First-principles data

Formula, Symmetry, System, Theory, Remark, Result, measured
Ti₃V₃GeSi₂, "P6̄, #174", -, SevenNet-0 (machine-learned potential), without LO-TO splitting, ω_max(Γ) 412 1/cm, -
Na₉Sn₄, "Cmcm, #63", +2% equibiaxial strain in (001), r2SCAN meta-GGA, -, mean density of states in a window of roughly ±0.4 eV centred on E_F 0.287 states/eV per atom; strain energy 3.931 meV per atom; average in-plane stress (tensile positive) 1.079 GPa, -
Na₂Mn₂AsSb, "P4mm, #99", [110] axis strained uniaxially by -2.4%, DFT (PBEsol), -, atomic volume 20.6 Å3/atom, -
Na2CdGe, F-43m, -, PBE+SOC, -, mean density of states in a window of roughly ±0.2 eV centred on E_F 0.123 states/eV per atom, -
WSeTe, -, "sheet, -2% biaxial strain in its plane", PBE0@PBE, -, theoretical minimum vertical band gap 3.013 eV, -
2H-tungsten diselenide, -, -3% equibiaxial strain in (0001), PBE+D3(BJ), -, lowest zone-center optical phonon frequency (negative if imaginary) 28.18 1/cm; mean high-frequency relative permittivity 13.25; isotropically averaged refractive index n(λ → ∞) 3.640, unstrained WSe2 (P63/mmc): refractive index = 4.5
NbN, Fm-3m, -, PBE+SOC, -, mean density of states in a window of roughly ±0.2 eV centred on E_F 0.503 states/eV per atom, -
β-GaS, P63/mmc, -1.5% uniaxial strain along [1-100], HSE06@PBE, -, theoretical minimum vertical band gap 2.701 eV, "unstrained GaS (hexagonal, P63/mmc): smallest direct gap = 3.05 eV"
ZrSeTe, "P6̄m2, #187", [112̄0] axis strained uniaxially by -1%, DFT-LDA, -, atomic volume 26.3 Å3/atom, -
HFeO₂, "P1̄, #2", under 4 GPa, r2SCANh, -, magnetic moment 0.00 μB per atom, -
CdI2-type tin diselenide, -, -, DFT-LDA, -, theoretical E_g 0.20 eV, band gap = 1.02 eV
ZrAuSiAs, "P4/nmm, #129", -, SevenNet-l3i5 (machine-learned potential), -, formation energy from the elements -0.50 eV/atom, -
HZO (HfZrO₄), "P4̄m2, #115", [001] axis strained uniaxially by -1.6%, DFT (PBE), -, theoretical minimum vertical band gap 4.218 eV, -
PdTa₂S₂Se₄, "C2/m, #12", +2% equibiaxial strain in (010), PBE+D3(BJ), -, mean density of states in a window of roughly ±0.2 eV centred on E_F 0.192 states/eV per atom; strain energy 5.380 meV per atom; average in-plane stress (tensile positive) 2.132 GPa, -
TaNbP₂, "Imm2, #44", -, DFT (PBE), doubtful: it includes the strain energy of another functional's geometry, formation energy from the elements -1.00 eV/atom, -
Li4Co3OF8, Cm, -1% biaxial strain in the (100) plane, r2SCAN meta-GGA, -, a-axis length 9.665 Å; b lattice parameter 2.792 Å; cell parameter along the c axis 11.18 Å; density ρ 4.186 g/cc; avg. NN distance r_NN 1.982 Å; shortest F–neighbor distance in the first coordination shell 1.924 Å, -
InGa₃Sb₄, "Pmm2, #25", -, DFT (PBE), -, formation energy from the elements -0.14 eV/atom, -
NbMoRu₆, "P4/mmm, #123", +1% equibiaxial strain in (001), rev-vdW-DF2, -, atomic volume 14.4 Å3/atom, -
SnCdO2, Cm, on the lattice of SnGeO2, r2SCAN meta-GGA, -, CBM effective mass 0.18 m_e, -
CoAu₂AgSn₄, "P2/m, #10", [010] axis strained uniaxially by +1%, DFT (PBEsol), -, atomic volume 20.7 Å3/atom, -
Mg₅ZnO₆, "P31m, #157", "biaxially strained by +3% in the (101̄0) plane, cell otherwise fixed", DFT (PBEsol), -, theoretical minimum vertical band gap 2.681 eV, -
β-cobalt aluminide, -, [111] axis strained uniaxially by +1.5%, DFT (PBEsol), -, atomic volume 11.4 Å3/atom, -
α-titanium nitride bromide, -, -1.5% equibiaxial strain in (001), PBE+D3(BJ), -, lowest zone-center optical phonon frequency (negative if imaginary) 68.95 1/cm, -
InGaSe₂, -, "isolated sheet, isotropic in-plane strain of +0.75%", MACE-MPA-0 (machine-learned potential), -, "strain energy 0.937 meV per atom; average in-plane stress σ_2D (+ tensile, − compressive) 0.570 N/m", -
rutile manganese(II) fluoride, -, +2.4% equibiaxial strain in (001), DFT (PBEsol), not the ground state, largest local magnetic moment (spin contribution) 4.480 Bohr magnetons; strain energy 4.744 meV per atom; average in-plane stress (tensile positive) 2.537 GPa, "unstrained MnF2 (rutile, P42/mnm): ordered moment = 5 μB (for Mn)"
Co₃PtGeSi₃, "Pm, #6", constrained to the Co₃NiGeSi₃ lattice, DFT (PBE), -, theoretical E_g 0.00 eV, -
TaNbMo₄P₆, "Cm, #8", -1.5% equibiaxial strain in (100), DFT (PBEsol), -, strain energy 8.860 meV per atom; average in-plane stress (tensile positive) -6.613 GPa, -
Li4ZrCO6, C2, -, MACE-MPA-0 (machine-learned potential), -, atomic volume 11.7 Å3/atom, -
BiSbCr₂O₆, "R3, #146", -, DFT (PBE), -, a-axis length 5.567 Å; cell parameter along the c axis 14.37 Å; density ρ 6.856 g/cc; avg. NN distance r_NN 2.086 Å, -
AlB₅N₃Sb₃, "C2, #5", -, PBE+D3(BJ), -, a-axis length 8.820 Å; b lattice parameter 5.060 Å; cell parameter along the c axis 9.974 Å; density ρ 3.689 g/cc; avg. NN distance r_NN 1.695 Å; conventional unit cell angle β 99.06 deg, -
SbGa₄P₃As₂, "R3m, #160", -, DFT (PBEsol), -, density ρ 4.648 g/cc; avg. NN distance r_NN 2.408 Å; a-axis length 3.888 Å; cell parameter along the c axis 52.66 Å; Sb-site bond length averaged over the 4 nearest neighbours 2.787 Å, -
Ag₅Au₃Sb₄, "Pmm2, #25", -, DFT-LDA, -, formation energy from the elements 0.10 eV/atom, -